Simulation summary

## ordered Hf$_{0.5}$Zr$_{0.5}$O$_{2}$ (space group Pc), interstitial hydrogen atom, polar orthorhombic phase, Hf and Zr in alternate (001) planes, charge +1, atom: Zr with 7 O at 2.02 to 2.32 Å, 4.3 Å from the defect
r2SCAN results
Zr Bader charge q (ground state): 2.67 e
change in Zr Bader charge relative to the perfect crystal: 0.00 e